Formula; System; Method; Remark; q_Bader of the reacting W atom at the transition state [e]; q_Bader of the reacting C atom at the transition state [e]; q_Bader of the reacting H atom at the transition state [e]
clean W(110); "reaction AlMe3 → C3H8Al* + H* (by C-H scission; AlMe3 = trimethylaluminium) at a full inhibitor layer of acetic acid (bound by AcOH → C2H3O2* + ½ H2; 7.4 per nm²), 1.48 nm² of surface per supercell"; r2SCAN+rVV10; the inhibitors move aside, over an unknown barrier; 0.46; -1.02; -0.22